compound & case & functional & shortest Pd–Pd bond [Å] & longest Pd–Pd bond length [Å] & bond length between surface Pd and adsorbate O [Å] \\
\hline
clean Pd(111) & surface Pd atom (bonded to 9 Pd, and to O of the adsorbate; 0.1 Å above the adsorbate-free surface's top heavy atom) beside intact adsorbed EtOH, adsorbate coverage of 0.95 per nm² & r2SCAN+rVV10 & 2.76 & 2.79 & 2.30 \\